Simulation summary

| crystal | case | functional | remark | areal density of Nb(film)–O(electrode) contacts [per nm²] | min. contact length (film Nb to electrode O) [Å] | ⟨d⟩ of Nb(film)–O(electrode) contacts [Å] | areal density of O(film)–Sr(electrode) contacts [per nm²] | min. contact length (film O to electrode Sr) [Å] | ⟨d⟩ of O(film)–Sr(electrode) contacts [Å] |
|---|---|---|---|---|---|---|---|---|---|
| tetragonal (P4mm) KNbO3(001) sandwiched between SrO-terminated SrVO3(001) electrodes under short-circuit conditions | 17 cation planes thick, ending in NbO2, cubic perovskite SrVO3 strained to fit the film, abrupt single-domain model, at the interface that the polarization points toward | r2SCAN+rVV10 | not checked against measurements | 6.3 | 2.01 | 2.01 | 25.4 | 2.80 | 2.80 |